DFT results

formula  symmetry  theory  result
Sc14HfIn  P4/mmm  r2SCAN  average QTAIM atomic volume of Sc 21.1 Å3; average QTAIM atomic volume of Hf 48.2 Å3; average QTAIM atomic volume of In 41.7 Å3
tetragonal Pt₄Ba₂Ge₃As  P4̄m2, no. 115  r2SCAN  average QTAIM atomic volume of Ba 23.5 Å3; average QTAIM atomic volume of Pt 23.5 Å3; average QTAIM atomic volume of Ge 16.8 Å3; average QTAIM atomic volume of As 18.3 Å3
La6Ag3N2  I4/mmm  r2SCAN  average QTAIM atomic volume of La 26.1 Å3; average QTAIM atomic volume of Ag 38.7 Å3; average QTAIM atomic volume of N 16.5 Å3
monoclinic C₁₀H₁₉Cl₂N₅O₂  P2₁, no. 4  r²SCAN+rVV10  average QTAIM atomic volume of C 8.0 Å3; average QTAIM atomic volume of H 4.9 Å3; average QTAIM atomic volume of O 18.2 Å3; average QTAIM atomic volume of N 14.0 Å3; average QTAIM atomic volume of Cl 34.4 Å3
NaMn2Cl5  Cmcm  r²SCAN+U+rVV10  average QTAIM atomic volume of Na 10.1 Å3; average QTAIM atomic volume of Mn 13.3 Å3; average QTAIM atomic volume of Cl 34.2 Å3
orthorhombic SnBa₃As₄  Pnma, no. 62  r²SCAN+rVV10  average QTAIM atomic volume of Ba 29.2 Å3; average QTAIM atomic volume of Sn 23.8 Å3; average QTAIM atomic volume of As 35.6 Å3
orthorhombic SnScBa₂Se₅  Cmc2₁, no. 36  r²SCAN+rVV10  average QTAIM atomic volume of Ba 26.9 Å3; average QTAIM atomic volume of Sc 11.6 Å3; average QTAIM atomic volume of Sn 23.3 Å3; average QTAIM atomic volume of Se 34.4 Å3
Ni4Ir3  I4/mmm  r2SCAN  average QTAIM atomic volume of Ni 10.5 Å3; average QTAIM atomic volume of Ir 14.8 Å3
C8H10Br2Cl4N6O2Pd  P-1  r²SCAN+rVV10  average QTAIM atomic volume of Pd 20.9 Å3; average QTAIM atomic volume of C 7.3 Å3; average QTAIM atomic volume of O 17.9 Å3; average QTAIM atomic volume of N 14.0 Å3; average QTAIM atomic volume of H 3.4 Å3; average QTAIM atomic volume of Br 34.8 Å3
monoclinic Zr₂Se₃  Cc, no. 9  r2SCAN  average QTAIM atomic volume of Zr 14.2 Å3; average QTAIM atomic volume of Se 29.5 Å3
trigonal BiSrBa₂O₆  P3̄1c, no. 163  r2SCAN  average QTAIM atomic volume of Ba 26.1 Å3; average QTAIM atomic volume of Sr 18.4 Å3; average QTAIM atomic volume of Bi 12.6 Å3; average QTAIM atomic volume of O 18.2 Å3
monoclinic Mn₄O₉P₂  P2₁/c, no. 14  r²SCAN+U  average QTAIM atomic volume of Mn 10.9 Å3; average QTAIM atomic volume of P 2.8 Å3; average QTAIM atomic volume of O 14.3 Å3
CaSi2  P4332  r2SCAN  average QTAIM atomic volume of Ca 14.7 Å3; average QTAIM atomic volume of Si 24.8 Å3
FrTiTe2  C2/c  r²SCAN+rVV10  average QTAIM atomic volume of Fr 46.3 Å3; average QTAIM atomic volume of Ti 13.6 Å3; average QTAIM atomic volume of Te 53.9 Å3
rhombohedral Fe₃Cr₂Ge₂  R3m, no. 160  r2SCAN  average QTAIM atomic volume of Cr 11.6 Å3; average QTAIM atomic volume of Fe 11.9 Å3; average QTAIM atomic volume of Ge 17.3 Å3
monoclinic Er₂PmCs₃S₆  C2/m, no. 12  r²SCAN+rVV10  average QTAIM atomic volume of Cs 34.9 Å3; average QTAIM atomic volume of Pm 18.5 Å3; average QTAIM atomic volume of Er 15.1 Å3; average QTAIM atomic volume of S 31.9 Å3
monoclinic BeLiCsI₄  P2₁/m, no. 11  r²SCAN+rVV10  average QTAIM atomic volume of Cs 40.7 Å3; average QTAIM atomic volume of Li 4.3 Å3; average QTAIM atomic volume of Be 2.7 Å3; average QTAIM atomic volume of I 53.0 Å3
monoclinic Sn₂YNaCl₈  P2/m, no. 10  r²SCAN+rVV10  average QTAIM atomic volume of Na 9.4 Å3; average QTAIM atomic volume of Y 14.0 Å3; average QTAIM atomic volume of Sn 22.4 Å3; average QTAIM atomic volume of Cl 33.9 Å3
hexagonal InNb₄C₂S  P6̄m2, no. 187  r2SCAN  average QTAIM atomic volume of Nb 13.3 Å3; average QTAIM atomic volume of In 23.9 Å3; average QTAIM atomic volume of C 11.6 Å3; average QTAIM atomic volume of S 18.2 Å3
trigonal Nb₄CuC₂S₄  P3m1, no. 156  r²SCAN+rVV10  average QTAIM atomic volume of Cu 12.4 Å3; average QTAIM atomic volume of Nb 11.6 Å3; average QTAIM atomic volume of C 12.0 Å3; average QTAIM atomic volume of S 21.2 Å3
monoclinic HgBiI  C2/m, no. 12  r²SCAN+rVV10  average QTAIM atomic volume of Bi 35.7 Å3; average QTAIM atomic volume of Hg 29.1 Å3; average QTAIM atomic volume of I 42.6 Å3
tetragonal InAuCuPt  I4̄m2, no. 119  r2SCAN  average QTAIM atomic volume of Pt 19.3 Å3; average QTAIM atomic volume of Cu 11.9 Å3; average QTAIM atomic volume of Au 18.6 Å3; average QTAIM atomic volume of In 14.3 Å3
tetragonal RhSrN  P4₂/mmc, no. 131  r2SCAN  average QTAIM atomic volume of Sr 17.6 Å3; average QTAIM atomic volume of Rh 24.5 Å3; average QTAIM atomic volume of N 13.1 Å3
orthorhombic AuPtSc₂  Pmc2₁, no. 26  r2SCAN  average QTAIM atomic volume of Sc 11.0 Å3; average QTAIM atomic volume of Pt 28.0 Å3; average QTAIM atomic volume of Au 27.1 Å3
Zr4AgAuN2  Amm2  r2SCAN  average QTAIM atomic volume of Zr 14.3 Å3; average QTAIM atomic volume of Ag 21.9 Å3; average QTAIM atomic volume of Au 25.1 Å3; average QTAIM atomic volume of N 12.3 Å3
cubic Li₂O  Fm3̄m, no. 225  r2SCAN  average QTAIM atomic volume of Li 2.9 Å3; average QTAIM atomic volume of O 18.2 Å3
rhombohedral InYNa₂Br₆  R3, no. 146  r²SCAN+rVV10  average QTAIM atomic volume of Na 9.6 Å3; average QTAIM atomic volume of Y 14.9 Å3; average QTAIM atomic volume of In 31.8 Å3; average QTAIM atomic volume of Br 41.9 Å3
monoclinic Zn₃CoY₂  Cm, no. 8  r2SCAN  average QTAIM atomic volume of Y 16.3 Å3; average QTAIM atomic volume of Co 20.7 Å3; average QTAIM atomic volume of Zn 20.4 Å3
FeRh2Pt8  C2/m  r2SCAN  average QTAIM atomic volume of Fe 9.4 Å3; average QTAIM atomic volume of Rh 13.6 Å3; average QTAIM atomic volume of Pt 15.8 Å3
monoclinic AuPtSb₄  P2₁/c, no. 14  r2SCAN  average QTAIM atomic volume of Pt 23.1 Å3; average QTAIM atomic volume of Au 23.7 Å3; average QTAIM atomic volume of Sb 24.6 Å3
Sc2HfCu4Ge4  Immm  r2SCAN  average QTAIM atomic volume of Sc 11.1 Å3; average QTAIM atomic volume of Hf 15.3 Å3; average QTAIM atomic volume of Cu 13.6 Å3; average QTAIM atomic volume of Ge 19.9 Å3
cubic Hf₄Pd₃SrO₁₂  Im3̄, no. 204  r2SCAN  average QTAIM atomic volume of Sr 14.7 Å3; average QTAIM atomic volume of Pd 15.2 Å3; average QTAIM atomic volume of Hf 9.9 Å3; average QTAIM atomic volume of O 11.8 Å3